Calculated properties

We ran HISS on a •Si≡O_3 centre near the Si(001)/SiO2 interface (model 2) (2.6 Å into the amorphous SiO2 from interface 1, total charge 0, reaction: Si-F + H2O → Si-OH + HF) (remark: one path at one site in one model; not checked against measurements) and found that its E(initial) w.r.t. isolated passivated site (q = 0) + gas-phase H2O is -0.16 eV, its energy of the activated complex (ref. charge-neutral passivated site alone and free H2O) is 1.48 eV and its product-state energy referenced to the isolated neutral passivated defect and gaseous H2O is 0.57 eV.